DFT results

r2SCAN gives the (310) surface of Mg3ScO4 (Pm-3m) a surface energy of 0.6 J m⁻².
r2SCAN gives Sc3CuN (Imma, orthorhombic) (remark: another defect is cheaper) a minimum site-exchange energy of two unlike atoms of 4.95 eV.
G0W0 with spin-orbit coupling predicts that Li2GaBS4 (I-4, tetragonal) has a computed electronic band gap of 4.7 eV.
r2SCAN gives Y3Ru2Au (P4/mmm) a bulk elastic modulus of 108 GPa.
RPBE gives the Pd6S(001) surface (P4/mmm, tetragonal) (slab: large) an oxygen adsorption energy calculated with the RPBE functional of 1.44 eV, a *OH adsorption energy ΔE from RPBE of 1.16 eV and a relative adsorption energy E_ad(O) − E_ad(OH) at the RPBE level of 0.29 eV.
r2SCAN predicts that the Cd2SeS(001) surface (P-4m2, tetragonal) has a surface energy of 0.5 J m⁻².
DD-r2SCANH with spin-orbit coupling predicts that Cs4SCl2 (I4_1/amd, tetragonal) has a difference between the lowest direct and fundamental band gaps (E_dir − E_g) in DD-r2SCANH of 0.00 eV.
r2SCAN predicts that Rb3Ca2F7 (P4_2/mnm, tetragonal) has a bulk elastic modulus of 45 GPa.
LDA predicts that FeAg24Sn7 (Imm2, orthorhombic) has a theoretical density of 10.49 g/cm³, a signed distance to the hull of all other phases (positive above) of 57 meV atom⁻¹ and a D(E_F) of 0.38 per eV per atom.
r2SCAN predicts that the NiCu4Al5(001) surface (C2/m, monoclinic) (spin-paired calculation) has a surface energy of 1.6 J m⁻².
r2SCAN+rVV10 predicts that HoMoB4 (Pbam, orthorhombic) has a modulus of elasticity in shear of 205 GPa and an elastic modulus (E) of 474 GPa.
r2SCAN gives LaGaSe2 (Cmcm) a magnetic moment per atom of 0.0 μB/atom.